Simulation summary

According to r2SCAN+rVV10 with HSE06 band edges, Pd(111) on LaAlO3(10−10) (rhombohedral perovskite structure) has an electron Schottky barrier of 2.70 eV.

According to r2SCAN+rVV10, hexagonal AlN(0001)A on orthorhombic InS(101) has an ideal work of separation (W_sep) of 2.48 J m-2, a shortest interfacial contact distance of 2.16 Å and an interface dipole barrier of -1.47 eV.

At the r2SCAN+rVV10 level, tetragonal IrO2(110) on hexagonal AlN(10-10) (remark: this method failed a lab check: work of separation) shows an ideal work of separation (W_sep) of 2.17 J m-2.

At the DFT-r2SCAN level, the a-SiO2/a-HfO2 interface with Ge–Tb oxide interlayer (cation ratio 50:50) (remark: a learned potential made the glass) shows a threshold-voltage change (ΔVTH) of -0.216 V, a thickness added by the inserted layer of 2.66 Å and an energy difference ΔE per cation relative to the parent oxide crystal of 0.034 eV.

At the HSE06 with r2SCAN's spin-orbit shift level, a W0.25Mo0.75Te2/PtSSe van der Waals heterostructure shows a calculated energy gap of PtSSe of 2.11 eV and a calculated energy gap of W0.25Mo0.75Te2 of 1.33 eV.

At the r2SCAN+rVV10 level, Sc2O3(110) with a Ca(111) overlayer (remark: this method failed a lab check: a work of adhesion's change between two substrates) shows a separation work of 1.17 J m-2.

According to r2SCAN+rVV10, NbC(110) with a Sr(001) overlayer has a separation work of 2.38 J m-2, a work of adhesion Wad (at most 2γ_metal) of 0.837 J m-2, a wetting angle of 0 ° and a metal–substrate distance of 2.01 Å.

At the r2SCAN+rVV10 with HSE06 band edges level, a film of monoclinic Bi2In4S9(100) on tetragonal Bi2O2Se(103) shows a VBO (Bi2In4S9 relative to Bi2O2Se) of -0.571 eV and a CBO (Bi2In4S9 relative to Bi2O2Se) of 0.785 eV.

According to r2SCAN+rVV10, a SnSe2/W0.25Mo0.75S2 van der Waals heterostructure has a binding energy per unit area of 15.1 meV/Å², a d_int of 3.45 Å and an interfacial dipole step ΔV of -0.0286 eV.

According to DFT-r2SCAN, rhombohedral Ti5Zn2C3 in R-3m, No. 166 has a compression modulus of 145 GPa.

According to HSE06 with spin–orbit coupling, Ge/Si0.46875Ge0.53125 on Si(001) has a CBO (Si0.46875Ge0.53125 relative to Ge) of -0.202 eV, a VBO (Ge relative to Si0.46875Ge0.53125) of 0.505 eV, a calculated energy gap of Ge of 0.455 eV and a calculated energy gap of Si0.46875Ge0.53125 of 0.758 eV.

According to r2SCAN+rVV10 with HSE06 band edges, R-3m MgCN2(01-12) on P41212 SiO2(001) has a VBO (MgCN2 relative to SiO2) of 1.87 eV and a CBO (MgCN2 relative to SiO2) of -0.662 eV.

According to DFT-r2SCAN, a film of a-Lu0.9Ti0.1O1.55 on GaN (remark: a learned potential made the glass) has an insulator mass density ρ of 8.70 g cm⁻³ and an insulator ε∞ of 3.78.

At the r2SCAN+rVV10 with HSE06 band edges level, a film of cubic BaO(100) on cubic SrTiO3(100), fit 2 shows a VBO (BaO relative to SrTiO3) of 0.447 eV and a CBO (BaO relative to SrTiO3) of 0.339 eV.

At the r2SCAN+rVV10 level, cubic Mo(110) on hexagonal Ti2AlC(0001) shows an ideal work of separation (W_sep) of 5.02 J m-2, a shortest interfacial contact distance of 2.59 Å and a contact potential difference (CPD) of -0.00917 eV.

According to r2SCAN with HSE06 band edges, C49-TiSi2 deposited on SiGe(110) has an electron Schottky barrier of 0.583 eV and a hole Schottky barrier of 0.452 eV.

According to DFT-r2SCAN, Mg solute in Ni at 600 K has a grain boundary segregation free energy of -0.566 eV, a strongest segregation energy of -0.675 eV and a misfit volume ΔV of 4.36 Å3.

According to r2SCAN+rVV10 with HSE06 band edges, a film of tetragonal SrHBr(001) on cubic InP(110), fit 2 has a VBO (SrHBr relative to InP) of -1.41 eV and a CBO (SrHBr relative to InP) of 1.98 eV.

At the HSE06 with spin–orbit coupling level, the junction between CdSe0.625S0.375 and Mg0.625Hg0.375S on InP(110) shows a CBO (Mg0.625Hg0.375S relative to CdSe0.625S0.375) of 0.0837 eV, a VBO (CdSe0.625S0.375 relative to Mg0.625Hg0.375S) of 0.536 eV, a calculated energy gap of CdSe0.625S0.375 of 1.56 eV and a calculated energy gap of Mg0.625Hg0.375S of 2.18 eV.

At the r2SCAN+rVV10 with HSE06 band edges level, a film of cubic KCl(110) on tetragonal Ga2AsP(112) [zincblende (110)] shows a VBO (KCl relative to Ga2AsP) of -2.97 eV and a CBO (KCl relative to Ga2AsP) of 1.87 eV.

According to DFT-r2SCAN, Bi2GeO5 in Cmc21 has a compression modulus of 67 GPa.

At the r2SCAN+rVV10 with HSE06 band edges level, a film of trigonal Ta2N(0001) on cubic Rb2S(111) (remark: this method failed a lab check: a barrier's change between two metals on one substrate) shows an electron Schottky barrier of 0.226 eV and a hole Schottky barrier of 2.73 eV.

At the r2SCAN+rVV10 with HSE06 band edges level, a film of orthorhombic ZrGeTe4(010) on tetragonal SnO2(100) shows a VBO (ZrGeTe4 relative to SnO2) of 3.18 eV and a CBO (ZrGeTe4 relative to SnO2) of 0.970 eV.

At the r2SCAN+rVV10 with HSE06 band edges level, a film of orthorhombic NiSi(001) on cubic CaSe(100) (remark: this method failed a lab check: a barrier's change between two metals on one substrate) shows an electron Schottky barrier of 0.966 eV and a hole Schottky barrier of 1.88 eV.

According to r2SCAN+rVV10 with HSE06 band edges, F-43m GaN(110) on F-43m SiC(110) has a VBO (GaN relative to SiC) of -0.872 eV and a CBO (GaN relative to SiC) of -0.0918 eV. When the interface of SiC with GaN is measured, the valence band offset is 1.02 eV (in size, on 6H-SiC, type-II) and the conduction band offset is 0.62 eV (in size, on 6H-SiC, type-II).

At the r2SCAN+rVV10 level, monoclinic ZrTe3(001) on rhombohedral AlF3(11-20) (remark: this method failed a lab check: work of separation) shows an ideal work of separation (W_sep) of 0.231 J m-2.

According to r2SCAN+rVV10, cubic CdSe(110) on rhombohedral CaSnO3(01-12) has an ideal work of separation (W_sep) of 0.585 J m-2, a shortest interfacial contact distance of 2.25 Å and an interface dipole barrier of 1.08 eV.

According to r2SCAN+rVV10, trigonal Er2O2Se(0001) on hexagonal WSe2(0001) has an ideal work of separation (W_sep) of 0.376 J m-2, a shortest interfacial contact distance of 3.19 Å and an interface dipole barrier of 0.123 eV.

At the DFT-r2SCAN level, Li deposited on BP(001) shows an energy per unit interface area of -0.593 J m-2.

At the r2SCAN+rVV10 level, tetragonal TiH2(101) on tetragonal Bi2OS2(001) (remark: this method failed a lab check: work of separation) shows an ideal work of separation (W_sep) of 0.926 J m-2.

At the r2SCAN+rVV10 with HSE06 band edges level, a film of cubic ZrW2(111) on rhombohedral La4Ti3O12(0001) (remark: this method failed a lab check: a barrier's change between two metals on one substrate) shows an electron Schottky barrier of 0.507 eV and a hole Schottky barrier of 3.99 eV.

According to r2SCAN+rVV10, cubic Co2FeGa(110) on W(110) [Im-3m] has an ideal work of separation (W_sep) of 5.15 J m-2, a shortest interfacial contact distance of 2.51 Å and a contact potential difference (CPD) of -0.255 eV.